Computed values

According to MS0, a Br atom occupying an I lattice site (Br_{I}) in Rb3OI [Pm-3m, no. 221] (1 in 7) (remark: doubtful: it includes the strain energy of another functional's geometry) has a substitution energy of -0.30 eV.
At the DFT (r2SCAN) level, Cu2In5GaP4S4 [I-42m] shows a conduction-band effective mass of 0.08 m_0.
At the SOGGA level, GdPd2Si3 [P6/mmm, no. 191] shows an electronic density of states near the Fermi level (within about 0.4 eV) of 0.516 states/eV per atom, a spin polarization P close to the Fermi level of -28.15 % and a maximum atom-resolved spin moment of 6.742 μ_B.
At the r²SCAN+D3(BJ) level, an I atom occupying a Se lattice site (I_{Se}) (next to 1 Ga and 2 In) in ordered In0.75Ga0.25Se0.5S0.5 [Cm, no. 8] (1 in 6) shows a lattice constant a of 11.65 angstrom, a lattice parameter b of 3.975 angstrom, a cell parameter along the c axis of 9.099 angstrom, a doped-site bond distance d_avg, averaged over the 3 nearest neighbours of 2.990 angstrom and a relative change in volume per atom of -0.150 %.
At the MACE-MPA-0 (machine-learned potential) level, lithium azide [R-3m, no. 166] shows a cell volume per atom of 12.2 Å3/atom.
At the r²SCAN+SOC level, the (0001) surface of Mg4Pt3 [R-3m] (21.2 Å film) shows a work function φ of 3.32 eV.
According to hybrid DFT (HSE06), an As atom occupying an O lattice site (As_{O}) (next to 1 V) in zirconium vanadate [Pa-3, no. 205] (1 in 28) has a substitution energy of 5.74 eV.
At the hybrid DFT (HSE06) level, the CrIrNi(010) surface [P2_1/m, no. 11] (6.2 Å film) shows a work function φ of 5.11 eV.
At the DFT (r2SCAN) level, the Nb2MoCo(110) surface [Fm-3m, no. 225] (8.8 Å film) (remark: doubtful) shows a surface energy σ of 2.56 J m⁻².
According to GW (G0W0 from r²SCAN), In2GaAlSe6 [C2/c] has a calculated E_gap of 1.62 eV.
According to v2-sregTM, the FeRh2Al3(101) surface [P4/mmm, no. 123] (8.3 Å film) has a total magnetic moment per atom of 0.17 Bohr magnetons per atom.
At the mBEEF level, Ag3Bi3ZrS8 [R-3m] shows a conduction-band effective mass of 0.28 m_0.